First-principles data

| compound | symmetry | case | functional | remark | result |
|---|---|---|---|---|---|
| reaction MoCp(CO)2(NO)* → MoCp(CO)(NO)* + CO* on Mo(110) precovered with 4.6 NH per nm² | - | surface cell area 1.75 nm² | harmonic transition-state theory on RPBE//rev-vdW-DF2 | an adsorbed state may be short-lived; may be too fast, as any rise to the separated fragments isn't counted | log10 of the forward rate constant in s⁻¹ (200 °C) 8.4; log10 of the forward rate constant in s⁻¹ (300 °C) 9.2; log10 of the forward rate constant in s⁻¹ (400 °C) 9.8 |
| MoP | P-6m2 | interstitial C atom, in 1 bar CH4 + 1 bar H2, provided no compound precipitates | r2SCAN+rVV10 on rescaled r2SCAN geometries | not checked against measurements | log10 of the solubility in C atoms per host atom (100 °C) -59.2; log10 of the solubility in C atoms per host atom (400 °C) -30.5; log10 of the solubility in C atoms per host atom (800 °C) -16.9 |
| BiSbTe3 | P2/m | Ti at the Bi position, alloy with ordered site occupancies | hybrid DFT (HSE06) | an unsure finite-size correction; spin-orbit coupling matters here, and is left out; less sure for a partly filled d or f shell; a charge may not be stable; this method missed its lab check | transition level above valence band (+1/0) 0.07 eV; transition level below conduction band (+1/0) 0.57 eV; transition level above valence band (0/-1) 0.62 eV; transition level below conduction band (0/-1) 0.01 eV |
| bare β-Si3N4 (0001) surface | - | C atom (in C6H14NSi; bonded to 3 H and C; one of 2 alike) of reacted SiH3(NiPr2) (split into C6H14NSi (on N and Si), H (on Si) and 2 × H (on N)), surface coverage 0.67 nm⁻² | HSE06 ΔSCF on r2SCAN+rVV10 geometries | not checked against measurements; the surface is metastable, as it has a lower form; other products may be lower | core-level C 1s binding-energy shift (relative to C bonded to 3 H and C in gaseous SiH3(NiPr2)) -0.28 eV |
| adsorbed CpHf(NMe2)3 on an adsorbate-free Al(111) surface | - | molecularly adsorbed at 0.91 per nm² | r2SCAN+rVV10 | this method missed its lab check | adsorption energy (negative if bound) -0.90 eV |
| MoN | Pnma | Rh at the N position | DFT (r2SCAN) | not checked against measurements; the perfect host can distort, which makes this less sure | solution energy (against bulk Rh and N2) 5.98 eV |
| amorphous In-Ga-Zn-O (In:Ga:Zn = 2:1:2) | - | O atom (bonded to 1 In, 1 Ga and 2 Zn; 3.06 Å from the defect) at interstitial H (charge -1; as H on metal; nearest metals Zn at 1.7 Å, Ga at 2.0 Å, Zn at 2.0 Å, Ga at 3.1 Å and Zn at 3.2 Å) | DFT (r2SCAN) | such values missed their lab check; a learned potential made the glass; usually not the lowest form at this charge | quadrupole coupling C_Q of ¹⁷O 2.50 MHz; field-gradient asymmetry η 0.81 |
| α-quartz SiO2 | P3221 | Zr on Si's site next to a vacancy of Si, net spin 1 μB at charge -1 and 0 μB at charge -2 | DFT (r2SCAN) | the same atoms are lower as another defect; it has rearranged away from the named sites | mass-weighted displacement ΔQ between the charge states (-1/-2) 3.26 amu^½ Å; largest displacement of an atom between the charge states (-1/-2) 0.28 Å |
| Si impurity at a Σ19 [1-10](331) symmetric tilt GB in fcc Cu | - | areal solute density 1/1.11 nm⁻² | DFT (PBEsol) | only its sign in r2SCAN was checked against measurements | Rice-Wang change in the work of separation per solute atom (negative if embrittling) (solute at its most stable site on either fracture surface) -0.18 eV |
| MgSiO3 (amorphous) | - | reaction Si-O + H2 → Si-H + H-O of one molecule with one Si-O bond, single site picked for low TS energy, d(Si–O) = 1.65 Å, attacked Si coordination 4 O, leaving O coordination 1 Si + 2 Mg, angles to the bond at that O = 93°, 113° | rev-vdW-DF2 on r2SCAN+rVV10 geometries | barely checked against measurements; a learned potential made the glass; other bonds change too; probably about 0.2 eV too low, to judge by coupled cluster on molecules; the search is unsure in glasses with a metal; the highest of 2 saddles | transition-state energy (relative to the free gas and the empty glass) 1.56 eV; activation barrier (from the molecule's lowest state beside the bond) 1.38 eV |
| clean platinum (111) surface | - | ordered monolayer of the carboxylic acid C5H10O2 (R-COOH → RCOO* + ½ H2, R = butyl), 3.75 molecules per square nanometre, with 1 in the computational cell | BEEF-vdW on rev-vdW-DF2 geometries | this kind of calculation missed its lab check; such changes were mostly too negative | change in work function on coating -1.44 eV |
| cubic Y2O3 | Ia-3 | Sb on Y's site, on the Y site with 6 O neighbours at a mean 2.28 Å, net spin 0 μB at charge +2 and 1 μB at charge +1 | HISS | one charge is never the lowest (negative U); the host also self-traps holes; such values missed their lab check | vertical emission energy if radiative (hole capture at charge +1) 2.44 eV; vertical photoionization energy (hole release from charge +2) 5.80 eV |